GaSb (gallium antimonide) in F-43m, No. 216, Sb PKA, bonded to 4 Ga, 144-atom cell at 0 K, kicked about 3° off [111], 68° from pointing at a bonded neighbour, on a line that passes 2.3 Å from the Ga atom 4.5 Å ahead, one trajectory after a recoil of 11.9 eV; r²SCAN molecular dynamics; primary knock-on atom (PKA) kinetic energy E_k at a simulation time of 78.29 fs 3.23 eV; primary knock-on atom (PKA) kinetic energy E_k at a simulation time of 115.92 fs 1.15 eV; primary knock-on atom (PKA) kinetic energy E_k at a simulation time of 175.92 fs 0.57 eV; primary knock-on atom (PKA) kinetic energy E_k at a simulation time of 258.42 fs 0.20 eV; primary knock-on atom (PKA) kinetic energy E_k at a simulation time of 385.92 fs 0.33 eV; primary knock-on atom (PKA) kinetic energy E_k at a simulation time of 573.42 fs 0.08 eV